Compound & Space group & Case & Method & Remark & Result \\
\hline
Ag2CrO2 & - & (10-10) film, about 10 Å thick, with Au for the outermost Ag & vdW-DF-cx & - & electronic density of states near the Fermi level (within about 0.2 eV) 0.289 states/eV per atom; spin polarization P close to the Fermi level 73.99 %; largest on-site spin moment 2.585 μ_B \\
In$_{2}$AlN$_{3}$ & P-3m1 & (11-20) surface plane, 9.4 Å film & HISS & - & calculated minimum direct band gap 0.680 eV \\
TeSe$_{2}$ & C2/m & 2D sheet, 3 layers & r2SCAN+D3(BJ) & - & electron band mass 0.25 m0 \\
Cd3Zn2S4Te & C2 & In substituting for Cd (site 1 of 3), 1 in 9 & DFT (PBEsol) & - & calculated largest energy gap near the Fermi level 0.276 eV; calculated HOMO-LUMO gap 0.000 eV \\
C15 NbCr$_{2}$ & - & lead replacing chromium (Pb$_\text{Cr}$), 1 in 16 & LAK & - & electronic density of states near the Fermi level (within about 0.4 eV) 0.840 states/eV per atom \\
KBr3 & R-3m & - & DD-RSH-CAM & - & calculated largest energy gap near the Fermi level 4.940 eV; calculated HOMO-LUMO gap 4.940 eV \\
Hf$_{6}$NiGa$_{2}$ & P-62m & - & vdW-DF3-opt1 & - & electronic density of states near the Fermi level (within about 0.4 eV) 0.961 states/eV per atom \\
Ruddlesden-Popper Ba2SnO4 & I4/mmm & Li substituting for Sn, 1 in 5 & r2SCAN meta-GGA & - & net spin magnetization integrated over the cell 3 μ_B; largest on-site spin moment 0.709 μ_B \\
Pt$_{5}$SnSb & P4/mmm & bismuth replacing antimony (Bi$_\text{Sb}$), 1 in 4 & DFT-LDA & - & energy of substitution 0.99 eV \\
TiCrCl$_{6}$ & - & 2D sheet & PBEsol+SOC & - & net spin moment 0.50 μ_B/atom \\
TiRh$_{4}$Al$_{3}$ & P4/mmm & neutral aluminum vacancy (V$_\text{Al}$) (site 2 of 3), 32-atom cell, from the pure elements & HSE06 hybrid DFT & doubtful: it includes the strain energy of another functional's geometry & formation energy E$_{f}$ 2.44 eV \\
La$_{2}$C$_{2}$O & C2/c & (010) surface plane, 8.6 Å film & HSE12s & - & electronic density of states near the Fermi level (within about 0.2 eV) 0.174 states/eV per atom \\